First-principles data

| formula | symmetry | case | method | remark | surface energy [J/m²] |
|---|---|---|---|---|---|
| Hf4RuRh3 | I4/mmm | (100) surface, 4.5 Å film | HISS | doubtful: it includes the strain energy of another functional's geometry | 1.81 |